Computed values

* ruthenium aluminide in No. 221, one Ar atom captured by the Ru monovacancy, Ar next to 8 Al and 6 Ru: PBEsol on rescaled r2SCAN geometries (remark: not checked against measurements; the small cell strains the interstitial, raising its energy) binding energy E$_{b}$ between the vacancy and the Ar interstitial (zero-point vibrations omitted, positive if binding is favourable) 5.88 eV, trapping energy of interstitial argon at the vacancy (positive if trapping is favourable, including r2SCAN zero-point energy) 5.90 eV
* TiN in Fm-3m, Ar trapped at a vacancy of Ti, Ar next to 6 N and 12 Ti: PBEsol on rescaled r2SCAN geometries (remark: not checked against measurements; the small cell strains the interstitial, raising its energy) binding energy E$_{b}$ between the vacancy and the Ar interstitial (zero-point vibrations omitted, positive if binding is favourable) 6.22 eV, trapping energy of interstitial argon at the vacancy (positive if trapping is favourable, including r2SCAN zero-point energy) 6.21 eV
* NiAl in Pm-3m, Ar trapped at a vacancy of Al, Ar next to 8 Ni and 6 Al: r2SCAN+rVV10 on rescaled r2SCAN geometries (remark: not checked against measurements; the small cell strains the interstitial, raising its energy; the lone vacancy reconstructs, with one Ni atom moved from its own site to a site of Al) binding energy E$_{b}$ between the vacancy and the Ar interstitial (zero-point vibrations omitted, positive if binding is favourable) 5.60 eV, trapping energy of interstitial argon at the vacancy (positive if trapping is favourable, including r2SCAN zero-point energy) 5.62 eV
* rhodium metal in No. 225, Ar bound to a monovacancy, Ar next to 12 Rh: PBEsol on rescaled r2SCAN geometries (remark: not checked against measurements; the small cell strains the interstitial, raising its energy) binding energy E$_{b}$ between the vacancy and the Ar interstitial (zero-point vibrations omitted, positive if binding is favourable) 7.38 eV, trapping energy of interstitial argon at the vacancy (positive if trapping is favourable, including r2SCAN zero-point energy) 7.42 eV
* molybdenum in No. 229, Ar bound to a monovacancy, Ar next to 14 Mo: RPBE on rescaled r2SCAN geometries (remark: not checked against measurements) binding energy E$_{b}$ between the vacancy and the Ar interstitial (zero-point vibrations omitted, positive if binding is favourable) 7.23 eV, trapping energy of interstitial argon at the vacancy (positive if trapping is favourable, including r2SCAN zero-point energy) 7.27 eV
* copper in No. 225, Ar bound to a monovacancy, Ar next to 12 Cu: r2SCAN+rVV10 on rescaled r2SCAN geometries (remark: not checked against measurements; the small cell strains the interstitial, raising its energy) binding energy E$_{b}$ between the vacancy and the Ar interstitial (zero-point vibrations omitted, positive if binding is favourable) 4.60 eV, trapping energy of interstitial argon at the vacancy (positive if trapping is favourable, including r2SCAN zero-point energy) 4.60 eV
* Al3Sc in Pm-3m, Ar trapped at a vacancy of Sc, Ar next to 12 Al: RPBE on rescaled r2SCAN geometries (remark: not checked against measurements; the small cell strains the interstitial, raising its energy) binding energy E$_{b}$ between the vacancy and the Ar interstitial (zero-point vibrations omitted, positive if binding is favourable) 3.72 eV, trapping energy of interstitial argon at the vacancy (positive if trapping is favourable, including r2SCAN zero-point energy) 3.71 eV